SiC (F-43m), interstitial Si at the Si core of the Lomer edge dislocation, Burgers vector 1/2⟨110⟩, line along ⟨110⟩, glide plane (001), core structure: 5/7 ring, one defect per 12.3 Å of line / r²SCAN (remark: this method missed its lab check in Si; an electronic state is unsure; the crystal between the cell's cores is strongly sheared) / defect–dislocation interaction energy at E_F = E_g/2 above the VBM, attraction counted as positive, charge +1 at the core and +3 in bulk 6.24 eV / binding energy to the dislocation in charge state +2 (positive = attractive) 6.13 eV / binding energy to the dislocation in charge state +1 (positive = attractive) 7.29 eV / binding energy to the dislocation in charge state 0 (positive = attractive) 7.68 eV
Ge (Fd-3m), 90° Shockley partial dislocation with an Pd interstitial, Burgers vector 1/6⟨112⟩, line along ⟨110⟩, glide plane (111), core structure: glide set, with the double-period reconstruction, one defect per 16.1 Å of line / r²SCAN (remark: this method missed its lab check in Si) / binding energy to the dislocation in charge state 0 (positive = attractive) 0.87 eV